Computed values

When a neutral Pt vacancy (site 3 of 3) in La2Pt4Ga3Si (C222) (30-atom cell) is calculated with GGA-PBEsol, the D(E) averaged from about 0.4 eV below to about 0.4 eV above EF is 0.560 states/eV per atom.

We ran HSEsol on a (100)-oriented surface of C2Nb2Zr (Immm) (t_film = 9.7 Å) and found that its calculated VBM–CBM gap is 0.00 eV.

When Au4I8InK2Tl (P222) is calculated with r²SCAN (remark: doubtful: two programs disagree under PBEsol), the directionally averaged hole effective mass (harmonic mean) is 3.030 m0.

When Sb substituting for Ti in Ti2AlN (P63/mmc) (1 in 16) is calculated with HISS, the D(E) averaged from about 0.4 eV below to about 0.4 eV above EF is 0.318 states/eV per atom.